ZnO, Pt_Zn, neutral, 2 unpaired electrons, Pt relaxed off the site, 1e20 defects/cm³, 300 K, relaxation-time approximation
functional: HSE06 (partly with r2SCAN force constants) + T-matrix and Boltzmann transport
remark: the same calculation in r2SCAN missed its lab check; leaves out scattering by the defect's spin or reorientation
frequency below which phonons carry 50% of the heat: 3.0 THz
phonon mean free path Λ corresponding to a normalized cumulative thermal conductivity of 50%: 32 nm

4H-SiC, Ni_Si, 4H polytype, hexagonal Si site, charge state -2, 2 unpaired electrons, free-carrier scattering neglected, defect concentration 1×10²⁰ cm⁻³, T = 300 K, RTA
functional: r2SCAN + T-matrix and Boltzmann transport
remark: this method missed its lab check on dopants that give free carriers; the defect's scattering is probably a little low; leaves out scattering by the defect's spin or reorientation
frequency below which phonons carry 50% of the heat: 2.5 THz
phonon mean free path Λ corresponding to a normalized cumulative thermal conductivity of 50%: 1700 nm

MgO (space group Fm-3m), Zr on Mg's site, charge +1, 1 unpaired electron, no free-carrier scattering, 1e20 defects/cm³, 300 K, relaxation-time approximation
functional: HSE06 (partly with r2SCAN force constants) + T-matrix and Boltzmann transport
remark: the same calculation in r2SCAN missed its lab check on dopants that give free carriers; the defect's scattering is probably a little low; leaves out scattering by the defect's spin or reorientation
frequency below which phonons carry 50% of the heat: 5.8 THz
phonon mean free path Λ corresponding to a normalized cumulative thermal conductivity of 50%: 26 nm

cubic BN, H_N, 1 x 10^20 uncharged defects per cm³ at 300 K, hydrogen relaxed away from the ideal site, within the RTA
functional: r2SCAN + T-matrix and Boltzmann transport
remark: this method missed its lab check
frequency below which phonons carry 50% of the heat: 6.1 THz
phonon mean free path Λ corresponding to a normalized cumulative thermal conductivity of 50%: 240 nm

InAs, La_In, charge state 0, defect concentration 1×10²⁰ cm⁻³, T = 300 K, within the RTA
functional: PBEsol (partly with r2SCAN force constants) + T-matrix and Boltzmann transport
remark: the same calculation in r2SCAN missed its lab check; from a small supercell, whose images affect the defect strongly; the host's gap nearly or wholly closes in this functional
frequency below which phonons carry 50% of the heat: 1.3 THz
phonon mean free path Λ corresponding to a normalized cumulative thermal conductivity of 50%: 110 nm

ZnTe, In_Zn, BTE-RTA, T = 300 K, q = +1, n_def = 1e20 cm⁻³, carrier-phonon scattering not included
functional: PBEsol (partly with r2SCAN force constants) + T-matrix and Boltzmann transport
remark: the same calculation in r2SCAN missed its lab check on dopants that give free carriers; the defect's scattering is probably a little low; the change in the bonds probably reaches beyond the atoms calculated
frequency below which phonons carry 50% of the heat: 0.90 THz
phonon mean free path Λ corresponding to a normalized cumulative thermal conductivity of 50%: 540 nm

β-Si3N4, C_i, BTE-RTA, T = 300 K, q = -2, n_def = 1e20 cm⁻³, carrier-phonon scattering not included
functional: PBEsol (partly with r2SCAN force constants) + T-matrix and Boltzmann transport
remark: the same calculation in r2SCAN missed its lab check on dopants that give free carriers; the defect's scattering is probably a little low; this method makes the pure crystal's conductivity far too high
frequency below which phonons carry 50% of the heat: 3.3 THz
phonon mean free path Λ corresponding to a normalized cumulative thermal conductivity of 50%: 230 nm

diamond cubic Si (space group Fd-3m), W on Si's site, charge -1, 1 unpaired electron, no free-carrier scattering, 1e20 defects/cm³, 300 K, relaxation-time approximation
functional: HSE06 (partly with r2SCAN force constants) + T-matrix and Boltzmann transport
remark: the same calculation in r2SCAN missed its lab check on dopants that give free carriers; leaves out scattering by the defect's spin or reorientation; from a small supercell, whose images affect the defect strongly; the force constants are rough
frequency below which phonons carry 50% of the heat: 2.7 THz
phonon mean free path Λ corresponding to a normalized cumulative thermal conductivity of 50%: 100 nm

zinc-blende BP (space group F-43m), interstitial W, neutral, 1e20 defects/cm³, 300 K, relaxation-time approximation
functional: r2SCAN + T-matrix and Boltzmann transport
remark: this method missed its lab check; rough, as a distortion around the defect is nearly unstable; its structure depends on the supercell's size
frequency below which phonons carry 50% of the heat: 6.6 THz
phonon mean free path Λ corresponding to a normalized cumulative thermal conductivity of 50%: 25 nm